Calculated properties

clean Cu(111) compared with amorphous SiO2 with an OH density of 4.1 nm⁻², initial uptake of dimethylbis(methylcyclopentadienyl)hafnium with no inhibitor, p_precursor = 10 Pa by transition-state theory on optB88-vdW//r2SCAN+rVV10 (no better than guessing on published processes) (remark: r2SCAN+rVV10 missed its lab check on sticking probabilities; first steps on ideal surfaces, not a film's selectivity; one patch of a glass that a learned potential made; the limits are for a further step that takes 1 s or no time; the slab has a lower form; this approach missed its lab check on selectivity; uptake on Cu(111) may be too high) → lower limit of log10 of the uptake rate on Cu(111) over that on SiO2 (150 °C) -9.1, lower limit of log10 of the uptake rate on Cu(111) over that on SiO2 (250 °C) -8.1, lower limit of log10 of the uptake rate on Cu(111) over that on SiO2 (350 °C) -7.1, upper limit of log10 of the uptake rate on Cu(111) over that on SiO2 (150 °C) -5.6, upper limit of log10 of the uptake rate on Cu(111) over that on SiO2 (250 °C) -5.7, upper limit of log10 of the uptake rate on Cu(111) over that on SiO2 (350 °C) -5.3